HSE06 run on La3Ga5O12 (lanthanum gallium garnet) in Pm finished: calculated smallest direct gap = 4.50 eV, crystallographic density Dx = 6.73 g/cm³, signed distance to the hull of all other phases (positive above) = 93 meV/atom
r²SCAN run on Sc4Si3Se in Cmcm finished: crystallographic density Dx = 3.82 g/cm³, signed distance to the hull of all other phases (positive above) = 4 meV/atom, cohesion energy = 5.20 eV/atom, DOS at the Fermi level = 0.50 per eV per atom
r²SCAN+D4 run on Ag4Li2Te3 in P-3m1 finished: E_form = -0.42 eV/atom
HSE06 run on Te4S in C2 finished: calculated electronic band gap = 1.06 eV